We ran HSE06 on Ca on the Al site complexed with Ga on the Al site in w-aluminum nitride (charge +1, spin 1, about C1 symmetry, nucleus: Al with 4 N at 1.85 to 1.93 Å, 1.93 Å from the atom with the most spin) (remark: the isotropic part lacks core polarization) and found that its principal ²⁷Al hyperfine coupling of smallest magnitude is -10.4 MHz, its principal ²⁷Al hyperfine coupling of second-largest magnitude is -11.7 MHz and its ²⁷Al principal hyperfine constant Aii (largest in magnitude) is -12.0 MHz.

We ran HSE06 on Ir on Al's site in α-Al2O3 in R-3c (charge +1, spin 1/2, about C3 symmetry, nucleus: Al with 6 O at 1.83 to 2.01 Å, 2.85 Å from the atom with the most spin, mean of 3 alike) (remark: the isotropic part lacks core polarization) and found that its principal ²⁷Al hyperfine coupling of smallest magnitude is 4.78 MHz, its principal ²⁷Al hyperfine coupling of second-largest magnitude is 4.90 MHz and its ²⁷Al principal hyperfine constant Aii (largest in magnitude) is 7.54 MHz.